DFT results

With r2SCAN+rVV10, we obtain for the band of the rock of CH2 bonded to C and O (the highest in wavenumber of 3 such; one mode per cell) at the reacting site after the step O-HfCl3* + glycol → O-HfCl2(OCH2CH2OH)* + HCl (earlier: HfCl4 binds at O-H and loses Cl as HCl) on hydroxylated α-cristobalite SiO2(101) (single silanols, 4.9 OH/nm²) (1.6 nm² supercell) (remark: the product may have lower forms) a share of the named motion in the band of 77 %.

Calculations on the band of the symmetric La-O stretch of OH bonded to Hf and two La (one mode per cell) at the reacting site after the step O-H* + O-HfCl3* → (O)2HfCl2* + HCl (earlier: HfCl4 binds at O-H and loses Cl as HCl) on hydroxylated hexagonal La2O3(0001), with 10.0 OH per nm² (1.2 nm² cell) with r2SCAN+rVV10 (remark: one of several forms of this termination; the product may have lower forms; less sure, as it couples to atoms that were held) yield a share of the named motion in the band of 33 %.

Calculations on the band of the rock of CH2 bonded to C and Ir (mixed with the rock of CH3 bonded to C; 2 modes per cell) at the reacting site after the step ZnEt* → Zn* + Et* (earlier: ZnEt2 dissociates at its bond to Et) on bare (111)-oriented Ir (1.0 nm² supercell) with r2SCAN+rVV10 (remark: noisy force constants; the product may have lower forms) yield a share of the named motion in the band of 75 %.

Calculations on the band of the Mg-N stretch of N bonded to two C and Mg (mixed with the skeletal bend at N bonded to two C and Mg; motion of the slab's own bonds; one mode per cell) at the reacting site after the step SiMe3(NMe2) → SiMe3* + NMe2* on bare MgO(100) (1.4 nm² supercell) with r2SCAN+rVV10 (remark: the product may have lower forms; less sure, as it couples to atoms that were held) yield a share of the named motion in the band of 31 %.

Calculations on the band of the rock of CH3 bonded to N (mixed with the antisymmetric deformation of CH3 bonded to N; the highest in wavenumber of 4 such; 5 modes per cell) at the reacting site after the step Ta(NMe2)5 → Ta(NMe2)4* + NMe2* on bare (0001)-oriented Ru (1.0 nm² supercell) with r2SCAN+rVV10 (remark: the product may have lower forms) yield a share of the named motion in the band of 74 %.